DFT results

Within AM05, monoclinic CsBr2 (C2/m, #12) is found to have a volume of 48.0 Å³ per atom.
A two-dimensional structure of orthorhombic WMoSSe3 (Pmc2_1, #26) (2L) was studied in DFT (r2SCAN) (remark: doubtful), where its electron affinity equals 4.25 eV.
Within DFT (LDA), a neutral vacant Si site in hexagonal BaNi2Si (P6_3/mmc, #194) (32-atom supercell) is found to have a density of states within about 0.4 eV of the Fermi level of 0.727 states/eV per atom.
Within DFT (r2SCAN), a (1 0 1)-oriented surface of tetragonal BaMgAu (P4/nmm, #129) (11.9 Å thick film) is found to have a work function of 3.31 eV.
Within hybrid DFT (HSE06), a Ta atom occupying a W lattice site in cubic WMn2Si (Fm-3m, #225) (site fraction 1/8) is found to have a density of states within about 0.4 eV of the Fermi level of 0.417 states/eV per atom.
orthorhombic Sc5AgSe4S4 (Imm2, #44) was studied in hybrid DFT (HSE06), where its energy of mixing from Sc5AgS8 and Sc5AgSe8 in the F-43m structure equals 5.193 meV/atom.
tetragonal NpS2 (P4/nmm, #129) was studied in rev-vdW-DF2, where its density of states within about 0.4 eV of the Fermi level equals 1.859 states/eV per atom, its spin polarisation near the Fermi level equals 84.07 % and its largest spin moment on one atom equals 3.517 μB.
A Sb atom occupying an As lattice site in orthorhombic Sr5Si2As (Fmmm, #69) (site fraction 1/4) was studied in DFT-PBEsol, where its density of states within about 0.4 eV of the Fermi level equals 0.367 states/eV per atom.
Within DFT-PBEsol, orthorhombic MgCaO2 (Pmmn, #59) is found to have a shear modulus (Hill average) of 89.38 GPa, a Young's modulus (Hill average) of 218.9 GPa, a Poisson's ratio (Hill average) of 0.225, a longitudinal speed of sound in a polycrystal of 8.512 km/s, a transverse speed of sound in a polycrystal of 5.074 km/s and an elastic Debye temperature of 740.3 K.
Within DFT-PBEsol, a neutral vacant Cd site (site 2 of 3) in monoclinic Cd6S5Se (C2, #5) (36-atom supercell) (remark: doubtful: it relaxed to a cell whose proportions differ from the given one's by over 8%) is found to have a theoretical widest gap near the Fermi level of 1.038 eV and a theoretical gap between filled and empty levels of 0.000 eV.
hexagonal SmCuSi (P6_3/mmc, #194) was studied in DFT-PBEsol, where its density of states within about 0.4 eV of the Fermi level equals 2.788 states/eV per atom, its spin polarisation near the Fermi level equals 80.68 % and its largest spin moment on one atom equals 5.456 μB.
Within DFT (r2SCAN), triclinic Mg5Rh4Ga2 (P-1, #2) is found to have a lattice constant a of 3.005 Å, a lattice constant b of 7.940 Å and a lattice constant c of 8.467 Å.
Within LAK, Mg4SeO3 (Pm-3m) is found to have a theoretical band gap of 4.24 eV.
Within SevenNet-0 (machine-learned potential), orthorhombic Rb2PdO2 (Immm, #71) (remark: without LO-TO splitting) is found to have a top optical phonon of 445 cm⁻¹.
A neutral vacant Ta site in hexagonal Ta2NbN3 (P6_3/mmc, #194) (relative to the pure elements, supercell of 48 atoms) was studied in TM (remark: doubtful: it includes the strain energy of another functional's geometry), where its defect formation energy equals 2.99 eV.
Within DFT (r2SCAN), the neutral H interstitial in tetragonal K2MgCl2I2 (I4/mmm, #139) (35-atom supercell) (remark: doubtful) is found to have a largest spin moment on one atom of 0.759 μB.